Zr3TiC2Sn2 (space group P3m1) by DFT (LDA) (remark: doubtful: it includes the strain energy of another functional's geometry) => E<sub>f</sub> -0.83 eV per atom
cubic CdRbF<sub>3</sub> (space group Pm-3m, cubic) by MS-B86bl => E<sub>f</sub> -2.30 eV per atom